Q: What does binary-encounter-Bethe (BEB) theory on G0W0 levels//ωB97X-D3(BJ) give for gaseous As(OH)2 (name: dihydroxoarsenic) (remark: not checked against measurements)?
A: The electron-impact TICS at 50 eV is 7.24 Å², the electron-impact TICS at 70 eV is 7.75 Å², the electron-impact TICS at 100 eV is 7.66 Å², the electron-impact TICS at 200 eV is 6.24 Å², the electron-impact TICS at 500 eV is 3.74 Å² and the electron-impact TICS at 1000 eV is 2.29 Å².

Task: estimate the binary-encounter-Bethe (BEB) theory on G0W0 levels//ωB97X-D3(BJ) result for gaseous InH(OH2) (name: aquahydridoindium) (remark: not checked against measurements).
Answer: electron-impact TICS at 50 eV 7.71 Å², electron-impact TICS at 70 eV 8.02 Å², electron-impact TICS at 100 eV 7.80 Å², electron-impact TICS at 200 eV 6.37 Å², electron-impact TICS at 500 eV 3.92 Å² and electron-impact TICS at 1000 eV 2.44 Å²

Task: estimate the binary-encounter-Bethe (BEB) theory on G0W0 levels//ωB97X-D3(BJ) result for gaseous Ge(OMe) (name: methoxogermanium) (remark: not checked against measurements).
Answer: electron-impact TICS at 50 eV 8.52 Å², electron-impact TICS at 70 eV 8.78 Å², electron-impact TICS at 100 eV 8.38 Å², electron-impact TICS at 200 eV 6.52 Å², electron-impact TICS at 500 eV 3.78 Å² and electron-impact TICS at 1000 eV 2.28 Å²

Task: estimate the binary-encounter-Bethe (BEB) theory on G0W0 levels//ωB97X-D3(BJ) result for gaseous InMe2(PH3) (name: dimethyl(phosphine)indium) (remark: not checked against measurements).
Answer: electron-impact TICS at 50 eV 16.8 Å², electron-impact TICS at 70 eV 17.2 Å², electron-impact TICS at 100 eV 16.3 Å², electron-impact TICS at 200 eV 12.7 Å², electron-impact TICS at 500 eV 7.41 Å² and electron-impact TICS at 1000 eV 4.50 Å²

Task: estimate the binary-encounter-Bethe (BEB) theory on Hartree-Fock orbitals with an ωB97M-V threshold result for gaseous LaH(NEtMe)2 (name: bis(ethylmethylamido)hydridolanthanum) (remark: not checked against measurements).
Answer: electron-impact TICS at 50 eV 25.6 Å², electron-impact TICS at 70 eV 27.0 Å², electron-impact TICS at 100 eV 26.1 Å², electron-impact TICS at 200 eV 20.6 Å², electron-impact TICS at 500 eV 12.0 Å² and electron-impact TICS at 1000 eV 7.25 Å²

Task: estimate the binary-encounter-Bethe (BEB) theory on G0W0 levels//ωB97X-D3(BJ) result for gaseous Rh(acac)(cod) (name: (acetylacetonato)(1,5-cyclooctadiene)rhodium) (remark: not checked against measurements).
Answer: electron-impact TICS at 50 eV 43.9 Å², electron-impact TICS at 70 eV 46.2 Å², electron-impact TICS at 100 eV 45.0 Å², electron-impact TICS at 200 eV 35.9 Å², electron-impact TICS at 500 eV 21.2 Å² and electron-impact TICS at 1000 eV 12.9 Å²

Task: estimate the binary-encounter-Bethe (BEB) theory on G0W0 levels//ωB97X-D3(BJ) result for gaseous MgCp(NHtBu) (name: (tert-butylamido)(cyclopentadienyl)magnesium) (remark: not checked against measurements).
Answer: electron-impact TICS at 50 eV 28.4 Å², electron-impact TICS at 70 eV 29.6 Å², electron-impact TICS at 100 eV 28.4 Å², electron-impact TICS at 200 eV 22.2 Å², electron-impact TICS at 500 eV 12.8 Å² and electron-impact TICS at 1000 eV 7.72 Å²

Q: What does binary-encounter-Bethe (BEB) theory on G0W0 levels//ωB97X-D3(BJ) give for gaseous SiMe2(OSiH3) (name: dimethyl(siloxo)silicon) (remark: not checked against measurements)?
A: The electron-impact TICS at 50 eV is 15.0 Å², the electron-impact TICS at 70 eV is 15.6 Å², the electron-impact TICS at 100 eV is 15.0 Å², the electron-impact TICS at 200 eV is 11.6 Å², the electron-impact TICS at 500 eV is 6.69 Å² and the electron-impact TICS at 1000 eV is 4.02 Å².

Q: What does binary-encounter-Bethe (BEB) theory on G0W0 levels//ωB97X-D3(BJ) give for gaseous Mo(allyl)(CO)2 (name: (allyl)dicarbonylmolybdenum) (remark: not checked against measurements; a ground state's spin is unsure)?
A: The electron-impact TICS at 50 eV is 20.3 Å², the electron-impact TICS at 70 eV is 21.4 Å², the electron-impact TICS at 100 eV is 20.9 Å², the electron-impact TICS at 200 eV is 16.8 Å², the electron-impact TICS at 500 eV is 9.97 Å² and the electron-impact TICS at 1000 eV is 6.07 Å².

Q: What does binary-encounter-Bethe (BEB) theory on G0W0 levels//ωB97X-D3(BJ) give for gaseous SnMe2(OMe) (name: methoxodimethyltin) (remark: not checked against measurements)?
A: The electron-impact TICS at 50 eV is 15.2 Å², the electron-impact TICS at 70 eV is 15.9 Å², the electron-impact TICS at 100 eV is 15.2 Å², the electron-impact TICS at 200 eV is 11.9 Å², the electron-impact TICS at 500 eV is 6.88 Å² and the electron-impact TICS at 1000 eV is 4.14 Å².

Q: What does binary-encounter-Bethe (BEB) theory on G0W0 levels//ωB97X-D3(BJ) give for gaseous AlMe(acac) (name: (acetylacetonato)(methyl)aluminium) (remark: not checked against measurements)?
A: The electron-impact TICS at 50 eV is 20.8 Å², the electron-impact TICS at 70 eV is 22.0 Å², the electron-impact TICS at 100 eV is 21.3 Å², the electron-impact TICS at 200 eV is 16.9 Å², the electron-impact TICS at 500 eV is 9.97 Å² and the electron-impact TICS at 1000 eV is 6.05 Å².

Q: What does binary-encounter-Bethe (BEB) theory on G0W0 levels//ωB97X-D3(BJ) give for gaseous ZrF2(OH) (name: difluoro(hydroxo)zirconium) (remark: not checked against measurements)?
A: The electron-impact TICS at 50 eV is 7.80 Å², the electron-impact TICS at 70 eV is 8.70 Å², the electron-impact TICS at 100 eV is 8.95 Å², the electron-impact TICS at 200 eV is 7.77 Å², the electron-impact TICS at 500 eV is 4.93 Å² and the electron-impact TICS at 1000 eV is 3.09 Å².

Task: estimate the binary-encounter-Bethe (BEB) theory on G0W0 levels//ωB97X-D3(BJ) result for gaseous ZrI (name: zirconium monoiodide) (remark: not checked against measurements; a ground state's spin is unsure).
Answer: electron-impact TICS at 50 eV 13.4 Å², electron-impact TICS at 70 eV 12.8 Å², electron-impact TICS at 100 eV 11.6 Å², electron-impact TICS at 200 eV 8.36 Å², electron-impact TICS at 500 eV 4.58 Å² and electron-impact TICS at 1000 eV 2.70 Å²

Q: What does binary-encounter-Bethe (BEB) theory on G0W0 levels//ωB97X-D3(BJ) give for gaseous TaBr4 (name: tantalum tetrabromide) (remark: not checked against measurements)?
A: The electron-impact TICS at 50 eV is 21.5 Å², the electron-impact TICS at 70 eV is 21.7 Å², the electron-impact TICS at 100 eV is 20.3 Å², the electron-impact TICS at 200 eV is 15.2 Å², the electron-impact TICS at 500 eV is 8.51 Å² and the electron-impact TICS at 1000 eV is 5.06 Å².

Task: estimate the binary-encounter-Bethe (BEB) theory on G0W0 levels//ωB97X-D3(BJ) result for gaseous Bi(NMe2) (name: (dimethylamido)bismuth) (remark: not checked against measurements; a ground state's spin is unsure).
Answer: electron-impact TICS at 50 eV 13.9 Å², electron-impact TICS at 70 eV 14.1 Å², electron-impact TICS at 100 eV 13.3 Å², electron-impact TICS at 200 eV 10.1 Å², electron-impact TICS at 500 eV 5.70 Å² and electron-impact TICS at 1000 eV 3.41 Å²

Task: estimate the binary-encounter-Bethe (BEB) theory on G0W0 levels//ωB97X-D3(BJ) result for gaseous GaHEt (name: ethylhydridogallium) (remark: not checked against measurements).
Answer: electron-impact TICS at 50 eV 9.83 Å², electron-impact TICS at 70 eV 10.2 Å², electron-impact TICS at 100 eV 9.79 Å², electron-impact TICS at 200 eV 7.79 Å², electron-impact TICS at 500 eV 4.73 Å² and electron-impact TICS at 1000 eV 2.95 Å²